First-principles data

## NiCu2Al in F-43m
DFT-PBE results
volume: 12 Å³ per atom